Simulation summary

Calculations on HfO6SiZn2 in No. 146 with DFT-PBE yield an average electron effective mass of 0.35 mₑ.
Calculations on C5Si7 in No. 156 with PW91 yield a density of states N(E) averaged over approximately EF ± 0.4 eV of 0.186 states/eV per atom.